Calculated properties

With r2SCAN, we obtain for Rh₄TcO₈ in R-3m (remark: the magnetic order is undecided) a net magnetic moment μ of 0.34 Bohr magnetons per atom. With r2SCAN+U, we obtain for LiCr2O4 in Fd-3m a net magnetic moment μ of 0.71 Bohr magnetons per atom. Calculations on LiInPo₂ in P-4m2 with r2SCAN+rVV10 yield a net magnetic moment μ of 0.00 Bohr magnetons per atom. Calculations on BaLa5Ga3 in P21/m with r2SCAN yield a net magnetic moment μ of 0.00 Bohr magnetons per atom. Calculations on W₂Mo₂CH₂ in Pbam with r2SCAN yield a net magnetic moment μ of 0.00 Bohr magnetons per atom. Calculations on MnPdGa₄ in P4₂/mmc with r2SCAN yield a net magnetic moment μ of 0.00 Bohr magnetons per atom. Calculations on LaYMgO₄ in P2₁/m with r2SCAN yield a net magnetic moment μ of 0.00 Bohr magnetons per atom. With r2SCAN+U, we obtain for MnRhZrO₅ in P2₁/c (remark: the magnetic order is undecided) a net magnetic moment μ of 0.50 Bohr magnetons per atom. Calculations on CuAuSe in Pnma with r2SCAN yield a net magnetic moment μ of 0.00 Bohr magnetons per atom. Calculations on TiNbSe₂ in P6₃/mmc with vdW-DF3-opt2 yield a net magnetic moment μ of 0.00 Bohr magnetons per atom. With r2SCAN, we obtain for SmAgUO5 in Pca21 (remark: 4f moments left out) a net magnetic moment μ of 0.00 Bohr magnetons per atom. Calculations on V₂MnC in P6₃/mmc with r2SCAN yield a net magnetic moment μ of 0.00 Bohr magnetons per atom. Calculations on AlCrO₂ in R-3m with HSE06 yield a net magnetic moment μ of 0.00 Bohr magnetons per atom. Calculations on Ni₅ZrO₄(BO₃)₂ in Pmc2₁ with HSE06 (remark: the magnetic order is undecided) yield a net magnetic moment μ of 0.11 Bohr magnetons per atom. With r2SCAN, we obtain for Au₂InSn₂Si₃ in P6₃/mmc a net magnetic moment μ of 0.00 Bohr magnetons per atom. Calculations on Ca₃Sn₃O₄ in R-3m with r2SCAN yield a net magnetic moment μ of 0.00 Bohr magnetons per atom. Calculations on Bi₂CuCoO₆ in P2₁/m with r2SCAN+U+rVV10 yield a net magnetic moment μ of 0.00 Bohr magnetons per atom. Calculations on TlAuSe in Cmcm with r2SCAN yield a net magnetic moment μ of 0.00 Bohr magnetons per atom. Calculations on TiMoSi2 in Pmc21 with r2SCAN yield a net magnetic moment μ of 0.00 Bohr magnetons per atom. Calculations on NaRuAlH₆ in F-43m with r2SCAN yield a net magnetic moment μ of 0.00 Bohr magnetons per atom. With r2SCAN+D4, we obtain for TaRhGe in Pnma a net magnetic moment μ of 0.00 Bohr magnetons per atom. With r2SCAN, we obtain for Ru3Si in I-4 a net magnetic moment μ of 0.00 Bohr magnetons per atom. With r2SCAN+rVV10, we obtain for Ti₂MnNiSi₂ in Pmn2₁ a net magnetic moment μ of 0.00 Bohr magnetons per atom. With r2SCAN+rVV10, we obtain for ScHf(CN₂)₂N in P1 a net magnetic moment μ of 0.00 Bohr magnetons per atom. Calculations on GaTi₃N₄ in I4/mmm with r2SCAN yield a net magnetic moment μ of 0.00 Bohr magnetons per atom. Calculations on Ge₃MoO₆ in Pmn2₁ with r2SCAN+U yield a net magnetic moment μ of 0.00 Bohr magnetons per atom. With r2SCAN+rVV10, we obtain for Sc₂WTe₅ in P-1 a net magnetic moment μ of 0.00 Bohr magnetons per atom. With r2SCAN, we obtain for SrZnTe₂ in P3m1 a net magnetic moment μ of 0.00 Bohr magnetons per atom. With r2SCAN, we obtain for Cs₂Ag₄CdFe₆F₂₆ in Cm a net magnetic moment μ of 0.00 Bohr magnetons per atom. Calculations on Sc2Sn in P63/mmc with r2SCAN yield a net magnetic moment μ of 0.59 Bohr magnetons per atom. With r2SCAN+rVV10, we obtain for modderite (CoAs) a net magnetic moment μ of 0.17 Bohr magnetons per atom. Calculations on CuMg₃SbF₅ in Amm2 with r2SCAN+rVV10 yield a net magnetic moment μ of 0.00 Bohr magnetons per atom.